Si(111), with one OH on each top Si atom, ordered monolayer of the aminosilane C12H29NSi (O-H* + R-SiMe2(NMe2) → O-SiMe2R* + HNMe2, R = octyl) / rev-vdW-DF2 (remark: not checked against measurements; a small difference, which magnifies errors) / reaction energy per added molecule (on going from 2.23 to 2.61 per nm², negative if favourable) -1.3 eV
alpha-Ga2O3 (R-3c, No. 167), aluminum in an interstitial position (Al_i), direction-averaged, defect charge +3, carrier-phonon scattering not included / HSE06 (partly with r²SCAN force constants) + T-matrix and Boltzmann transport (remark: the same calculation in r2SCAN missed its lab check on dopants that give free carriers; the defect's scattering is probably a little low) / lattice thermal conductivity at 300 K (1e17 defects/cm³) 14.7 W/(m K) / lattice thermal conductivity at 300 K (1e18 defects/cm³) 14.6 W/(m K) / lattice thermal conductivity at 300 K (1e19 defects/cm³) 14.0 W/(m K) / lattice thermal conductivity at 300 K (1e20 defects/cm³) 11.0 W/(m K) / lattice thermal conductivity at 300 K (1e21 defects/cm³) 5.80 W/(m K)
O-precovered Ru(10-15) (13.3 O per nm²) with adsorbed CH3C(CH)CHC(CH2)CH3, surface cell area 1.35 nm² / rev-vdW-DF2 (remark: this method missed its lab check on clean surfaces; the layer rearranges into a higher form than its reference, and a lower one may exist; the search may have missed a lower arrangement of the layer) / formation energy (against CH4(g) and H2(g)) 6.83 eV / change in adsorption energy from the clean surface (positive if weaker) 2.66 eV
gas-phase ligand exchange between Ta(N(CH3)2)5 and BH3 yielding TaH(N(CH3)2)4 and BH2N(CH3)2 / transition-state theory with Eckart tunneling on ωB97M-V//ωB97X-D3(BJ) (remark: not checked against measurements; in ωB97M-V at 300 °C it's limited by collisions, so only an upper bound; overstated, as the saddle lies below the reactants) / log10 of the rate constant in cm³ molecule⁻¹ s⁻¹ (100 °C, high-pressure limit) -9.2 / log10 of the rate constant in cm³ molecule⁻¹ s⁻¹ (200 °C, high-pressure limit) -9.2 / log10 of the rate constant in cm³ molecule⁻¹ s⁻¹ (300 °C, high-pressure limit) -9.1 / log10 of the rate constant in cm³ molecule⁻¹ s⁻¹ (400 °C, high-pressure limit) -9.1
amorphous In-Zn oxide (In:Zn = 1:2), O atom (neighbours Zn at 1.98 Å (which has 4 O), Zn at 2.01 Å (3 O), In at 2.14 Å (6 O), In at 2.15 Å (6 O); 2.64 Å from the defect) at an O vacancy holding one H (charge -1; as H on metal; the missing O was bonded to 4 Zn; nearest metals Zn at 1.7 Å, Zn at 1.7 Å, Zn at 1.9 Å, Zn at 2.3 Å and Zn at 3.2 Å) / DFT-r2SCAN (remark: not checked against measurements; a learned potential made the glass; it may ionize in a larger cell; metals trap two of the electrons, and in HSE06 such forms are almost never as stable as charge +1; without the cell's charged background, about 0.2 eV higher per unit of positive charge; with the core hole its sign may differ) / initial-state O 1s binding-energy shift (relative to its element's mean in the defect-free film) -0.14 eV / initial-state O 1s binding-energy shift (relative to the same atom without the defect) -0.31 eV
H_i near SiO2/4H-SiC on the polar (0001) and (0001̄) faces (model 3), 2.3 Å into the 4H-SiC from interface 2, the C face, (000-1), of 4H-SiC against SiO2, bonded to 1 C at charge +1, bonded to 3 Si at charge -1 / DFT-r2SCAN (remark: one site in one model; a metastable level in HSE06; the same calculation in HSE06 missed its lab check) / transition level above valence band of 4H-SiC (+1/0) 2.28 eV
zircon-type HfSiO4, aluminum dopant on a silicon site complexed with a boron dopant on a silicon site (Al_Si–B_Si), charge -1, spin 1/2, about Cs symmetry, nucleus: Hf with 8 O at 2.07 to 2.31 Å, 2.31 Å from the atom with the most spin / DFT-HSE06 (remark: the isotropic part lacks core polarization) / principal ¹⁷⁷Hf hyperfine value (smallest in size) -10.6 MHz / principal ¹⁷⁷Hf hyperfine value (middle in size) -10.8 MHz / principal ¹⁷⁷Hf hyperfine value (largest in size) -12.6 MHz
ordered Hf0.5Zr0.5O2 (Pc, No. 7), nitrogen dopant on an oxygen site complexed with a nitrogen dopant on an oxygen site (N_O–N_O), polar orthorhombic phase, Hf and Zr in alternate (001) planes, charge +1, spin 1/2, on the O site with 1 Hf and 2 Zr at a mean 2.11 Å and the O site with 1 Hf and 2 Zr at a mean 2.11 Å, about C1 symmetry, nucleus: N with 1 N at 1.36 Å, 1 Zr at 2.06 Å and 1 Hf at 2.16 Å, part of the defect and with the most spin / r²SCAN on HSE06 geometries (remark: in a test radical the isotropic part was over 25% off the all-electron value) / isotropic ¹⁴N hyperfine coupling a 34.6 MHz / axial ¹⁴N hyperfine coupling b (A∥ = a + 2b) 27.7 MHz
orthorhombic Pca2_1 Hf0.5Zr0.5O2 with La and Gd on 3.12% and 3.12% of the cation sites and compensating V_O on 1.56% of the O sites, at zero stress, one Hf15Zr15LaGdO63 SQS realization, spatially uniform switching, roles of polar and spacer layers exchanged / DFT-PBEsol (remark: not checked against measurements) / switching barrier 49.2 meV per formula unit / energy of the reversed state relative to the start, with the dopants left in place 16.5 meV per formula unit / spontaneous polarization (half the charge switched along c) 48.2 μC/cm²
Mo2C (Pbcn, No. 60), solute Fe atoms, rich limits from the elemental reference phases or the onset of spontaneous vacancy formation, neglecting secondary compound phases / RPBE on r²SCAN geometries (remark: the same calculation in r2SCAN missed its lab check) / equilibrium activation energy of diffusion by Mo vacancies, from its most stable site (Mo-rich) 4.86 eV / equilibrium activation energy of diffusion by Mo vacancies, from its most stable site (C-rich) 4.58 eV
HCl attack on a GeF3-OSiH3 cluster representing oxidized SiGe with Ge–O bond rupture in aqueous medium, microsolvated by 3 additional H2O, c(preassociated etchant) = 1 mol/L, associative path / ωB97M-V/SMD//B3LYP-D4 (remark: this method missed its lab check; the change with temperature is unreliable) / Gibbs energy barrier at 80 °C (largest rise from the reactants or any minimum reached first) 39.2 kJ/mol / log10 of the Eyring rate per bond in s⁻¹ (80 °C, 1 mol/L of preassociated etchant) 7.1
HfO2 (polar orthorhombic Pca2₁) doped with Sc on 6.25% of the cation sublattice and charge-balanced by vacancies on 1.56% of O sites, biaxially strained (0%) (111) film, single Hf30Sc2O63 SQS, coherent polarization reversal, O-crossing path through Pbcm (cation planes traversed) / DFT-PBEsol (remark: the same calculation in r2SCAN+rVV10 missed its lab check; real films switch at far lower fields) / intrinsic coercive field from the path's steepest slope (forward) 18.9 MV/cm / intrinsic coercive field from the path's steepest slope (backward) 18.4 MV/cm
amorphous mixed oxide of indium, gallium and zinc in the atomic proportions 2:1:2, O atom (bonded to 3 In; 3.16 Å from the defect) at an O vacancy with one H 2.2 Å away (charge -1; as H on metal; the missing O was bonded to 3 In and 1 Ga; the metals nearest to the vacant site are Ga at 1.6 Å, In at 2.2 Å, In at 2.5 Å, In at 2.5 Å and Ga at 3.4 Å) / DFT-r2SCAN (remark: not checked against measurements; a learned potential made the glass; it may ionize in a larger cell; metals trap two of the electrons, and in HSE06 such forms are almost never as stable as charge +1; without the cell's charged background, about 0.2 eV higher per unit of positive charge; with the core hole its sign may differ) / initial-state O 1s binding-energy shift (relative to its element's mean in the defect-free film) -0.32 eV / initial-state O 1s binding-energy shift (relative to the same atom without the defect) 0.14 eV
wurtzite AlN (P63mc), Be on Al's site next to a vacancy of N, charge -1, spin 1/2, about Cs symmetry, nucleus: Al with 4 N at 1.86 to 1.91 Å, 5.86 Å from the atom with the most spin, mean of 2 alike / r²SCAN on HSE06 geometries (remark: the isotropic part lacks core polarization) / isotropic ²⁷Al hyperfine coupling a 17.5 MHz / axial ²⁷Al hyperfine coupling b (A∥ = a + 2b) 1.51 MHz
AbC AbC-stacked HfSSe/HfSe2 heterobilayer with HfSSe on top, ordered S-Hf-Se from the bottom, stacking notation starts at the bottom, capitals mark anions, common in-plane lattice imposed on the layers / rev-vdW-DF2 (remark: not checked against measurements; sensitive to the choice of valence shells) / interlayer spacing between the facing atomic planes 2.987 Å
the reaction Sc(Me-amd)Cp2* → Sc(cyclo[CCHCHCHCH])(Me-amd)(Cp)* + H* on Al/Sc-terminated Al3Sc(111) precovered with 15.3 Al per nm², 2.03 nm² cell, Me-amd: N,N'-dimethylacetamidinate / harmonic transition-state theory on r²SCAN+rVV10//rev-vdW-DF2 (remark: the same calculation in rev-vdW-DF2 missed its lab check on clean surfaces' barriers; the surface itself rearranges; the layer rearranges into a higher form than its reference, and a lower one may exist; the barrier may be too low, as DFT didn't follow the whole path; only an estimate, as no saddle converged; may be too fast, as any rise to the separated fragments isn't counted) / log10 of the forward rate constant in s⁻¹ (200 °C) 5.3 / log10 of the forward rate constant in s⁻¹ (300 °C) 6.3 / log10 of the forward rate constant in s⁻¹ (400 °C) 7.1 / log10 of the reaction probability per collision from the gas (300 °C) -5.4